Simulation summary

SnReF6 (R-3) by LDA => largest spin moment on one atom 2.426 μB